DFT results

| Crystal | Symmetry | Functional | Theoretical absorption onset relative to the band gap [eV] | Direct absorption edge (α = 10 μm⁻¹) [eV] | Direct contribution to the absorption coefficient at 589 nm [per μm] | Ideal solar conversion efficiency of a 0.5 micron thick PV cell without phonon-assisted absorption [%] |
|---|---|---|---|---|---|---|
| Np2ONS | P3m1 | r²SCAN shifted to the HSE06 gap | 0.10 | 1.36 | 38 | 29.5 |